Calculated properties

DFT-r2SCAN run on AgAuSn₄ [P2/m] finished: calculated Eg^SOC = 0.00 eV
DFT-r2SCAN run on cubic CuRh₂O₄ finished: average on-site plus induced spin moment μs per Cu = 1 μ_B
r²SCAN+U shifted to the HSE06 gap run on FePaGe₂O₈ [I4̄m2] finished: refractive index in the long-wavelength limit = 2.07, optical dielectric constant = 4.28, refractive index at 589 nm = 2.14, birefringence in the long-wavelength limit = 0.028, birefringence (λ = 589 nm) = 0.022, Abbe coefficient = 19
DFT-r2SCAN run on Zr₃SnN₂ [P6₃/mmc] finished: bulk modulus = 178 GPa